crystal  symmetry  method  remark  energy of formation [eV per atom]
AuNi2CdN  P4/mmm, no. 123  r2SCAN+rVV10  -  0.12
BiInRb2Cl6  R3, no. 146  rVV10  doubtful: it includes the strain energy of another functional's geometry  -1.56
AlGaHgTe2SSe  P1, no. 1  SevenNet-l3i5+D3(BJ) (machine-learned potential)  -  -0.47
SnMgBr6  R-3, no. 148  PET-MAD-S 1.6 (machine-learned potential)  -  -1.16
CaBa2S3  Immm, no. 71  r2SCAN  -  -2.40
Sn2Ge3C5Si2  P1, no. 1  SevenNet-0 (machine-learned potential)  -  0.64
YPd2ZnGa2  P-3m1  optB88-vdW  -  -0.67
CdBa2B2O6  C2/m, no. 12  HSE06  -  -2.55
ZnAuPd  I4mm, no. 107  PBEsol  -  -0.35
Ti2CSi MAX phase  -  mBEEF  -  -0.83
TiPb2SiO6  P4/mmm, no. 123  r2SCAN  -  -2.26
Sr5Mg  P4/mmm  HSE06  doubtful: it includes the strain energy of another functional's geometry  -0.01